Calculated properties

At the r²SCAN+rVV10 level, tetragonal cadmium manganese telluride Cd3Mn2Te5 in I-4m2 shows a calculated density of 5.45 g/cm³, a formation energy with respect to competing phases of 7 meV/atom and a cohesive energy (E_coh) of 2.87 eV/atom. According to DFT (r2SCAN), tetragonal lithium chromium oxide LiCrO2 in I41/amd has a calculated density of 4.47 g/cm³, a formation energy with respect to competing phases of 36 meV/atom and a cohesive energy (E_coh) of 5.08 eV/atom. According to DFT (r2SCAN), trigonal Ca-Mg-Bi compound CaMg2Bi2 in P-3m1 has a calculated density of 5.59 g/cm³, a formation energy with respect to competing phases of -92 meV/atom and a cohesive energy (E_coh) of 2.72 eV/atom. In experiments on it, the density is 5.8 g/cm³ (Al2CaSi2 type, direct density measurement). At the DFT (PBE) level, Ca2CuAlSi2 in Pmmn shows a calculated density of 2.95 g/cm³, a formation energy with respect to competing phases of 21 meV/atom, a cohesive energy (E_coh) of 3.75 eV/atom and a Fermi-level density of states of 0.30 per eV per atom. At the DFT (r2SCAN) level, rhombohedral magnesium nickel oxide Mg2Ni3O5 in R-3m shows a calculated density of 5.54 g/cm³ and a cohesive energy (E_coh) of 5.05 eV/atom. According to DFT (PBE), rhombohedral Sr-Hg-Sn compound Sr4HgSn2 in R-3m has a calculated density of 4.98 g/cm³, a formation energy with respect to competing phases of 13 meV/atom and a cohesive energy (E_coh) of 2.49 eV/atom. At the r²SCAN+U level, orthorhombic cesium iron chromium oxide CsFeCrO4 in Pna21 shows a calculated density of 3.95 g/cm³ and a formation energy with respect to competing phases of 105 meV/atom. At the DFT (PBE) level, trigonal W-Al compound W2Al in P-3m1 shows a calculated density of 13.89 g/cm³, a cohesive energy (E_coh) of 6.74 eV/atom and a Fermi-level density of states of 0.55 per eV per atom. According to DFT (PBE), monoclinic nickel titanium sulfide NiTi2S4 in C2/m has a calculated density of 4.16 g/cm³, a formation energy with respect to competing phases of 15 meV/atom, a cohesive energy (E_coh) of 5.10 eV/atom and a Fermi-level density of states of 0.23 per eV per atom. At the DFT (r2SCAN) level, tetragonal thorium manganese carbide ThMnC in P42/mmc shows a calculated density of 9.13 g/cm³, a cohesive energy (E_coh) of 5.91 eV/atom and a Fermi-level density of states of 0.429 per eV per atom. At the DFT (r2SCAN) level, cubic cobalt silver nitride Co3AgN in Pm-3m shows a calculated density of 8.91 g/cm³, a formation energy with respect to competing phases of 107 meV/atom, a cohesive energy (E_coh) of 4.26 eV/atom and a Fermi-level density of states of 0.32 per eV per atom. At the r²SCAN+U level, monoclinic cesium cobalt niobium oxide Cs3CoNbO5 in P21/m shows a calculated density of 4.26 g/cm³ and a formation energy with respect to competing phases of 79 meV/atom. According to DFT (PBE), monoclinic Sm-Ni-Sn compound SmNi2Sn2 in P21/m has a calculated density of 8.43 g/cm³, a formation energy with respect to competing phases of -23 meV/atom and a Fermi-level density of states of 0.62 per eV per atom. At the DFT (r2SCAN) level, Cu2Ni5O8 in Immm shows a calculated density of 6.42 g/cm³. According to DFT (r2SCAN), monoclinic Ba8PdTe5O24 in P21/m has a calculated density of 6.43 g/cm³, a formation energy with respect to competing phases of 34 meV/atom and a cohesive energy (E_coh) of 4.70 eV/atom. At the r²SCAN+U+rVV10 level, triclinic MnV3O2(OH)9·H2O in P1 shows a calculated density of 3.22 g/cm³ and a formation energy with respect to competing phases of 27 meV/atom. According to DFT (r2SCAN), orthorhombic lithium zinc vanadium oxide LiZnVO4 in I212121 has a calculated density of 3.75 g/cm³, a formation energy with respect to competing phases of 17 meV/atom and a cohesive energy (E_coh) of 5.03 eV/atom. When LiZnVO4 (spinel, Fd-3m) is measured, the density is 4.34 g/cm³ (high-pressure spinel form, X-ray density). At the r²SCAN+U+rVV10 level, orthorhombic strontium chromium oxide Sr2CrO3 in Immm shows a calculated density of 5.20 g/cm³ and a formation energy with respect to competing phases of 4 meV/atom. According to DFT (r2SCAN), LuCuBeP2 in P-3m1 (no spin) has a calculated density of 6.52 g/cm³, a cohesive energy (E_coh) of 4.62 eV/atom and a Fermi-level density of states of 0.09 per eV per atom. At the DFT (PBE) level, orthorhombic strontium copper indium nitride Sr8Cu3In4N5 in Immm shows a calculated density of 5.16 g/cm³, a formation energy with respect to competing phases of -18 meV/atom, a cohesive energy (E_coh) of 3.45 eV/atom and a Fermi-level density of states of 0.19 per eV per atom. Experimentally, it has a density of 5.26 g/cm³ (orthorhombic, single crystal, calculated from X-ray cell). According to DFT (PBE), hexagonal lithium zinc boride Li7ZnB2 in P-6 has a calculated density of 1.51 g/cm³, a formation energy with respect to competing phases of 47 meV/atom, a cohesive energy (E_coh) of 2.55 eV/atom and a Fermi-level density of states of 0.20 per eV per atom. According to DFT (r2SCAN), orthorhombic Ti2Ta3C3N2 in Immm has a calculated density of 11.09 g/cm³, a formation energy with respect to competing phases of 51 meV/atom, a cohesive energy (E_coh) of 7.70 eV/atom and a Fermi-level density of states of 0.35 per eV per atom. According to DFT (PBEsol), Cs6HgBiF2 in Fm-3m has a calculated density of 5.13 g/cm³ and a Fermi-level density of states of 0.52 per eV per atom. According to r²SCAN+U, NiMnTc2O6 in R3 has a calculated density of 6.17 g/cm³ and a formation energy with respect to competing phases of 13 meV/atom. At the DFT (r2SCAN) level, AgFeCl3 in Cmcm shows a calculated density of 4.46 g/cm³, a formation energy with respect to competing phases of 33 meV/atom and a cohesive energy (E_coh) of 3.17 eV/atom. According to DFT (r2SCAN), Cs8Te3 in Pmmm has a calculated density of 3.20 g/cm³, a formation energy with respect to competing phases of 35 meV/atom, a cohesive energy (E_coh) of 2.10 eV/atom and a Fermi-level density of states of 0.28 per eV per atom. At the DFT (PBEsol) level, BaYCuTe3 in Cmcm shows a calculated density of 6.24 g/cm³. At the DFT (PBE) level, La3VAs5 in P63/mcm shows a calculated density of 6.74 g/cm³, a formation energy with respect to competing phases of 66 meV/atom, a cohesive energy (E_coh) of 4.77 eV/atom and a Fermi-level density of states of 0.68 per eV per atom. At the r²SCAN+rVV10 level, orthorhombic neodymium tin antimonide NdSnSb2 in Cmcm (no spin) shows a calculated density of 6.79 g/cm³ and a Fermi-level density of states of 0.403 per eV per atom. At the DFT (r2SCAN) level, cubic potassium silver fluoride KAgF2 in Fd-3m shows a calculated density of 4.63 g/cm³ and a cohesive energy (E_coh) of 3.39 eV/atom. At the DFT (PBE) level, hexagonal magnesium cobalt germanide MgCo6Ge6 in P6/mmm shows a calculated density of 7.88 g/cm³, a formation energy with respect to competing phases of 7 meV/atom, a cohesive energy (E_coh) of 4.38 eV/atom and a Fermi-level density of states of 0.40 per eV per atom. According to r²SCAN+rVV10, orthorhombic Fe3Se4Br in Pmn21 has a calculated density of 4.73 g/cm³ and a cohesive energy (E_coh) of 3.73 eV/atom.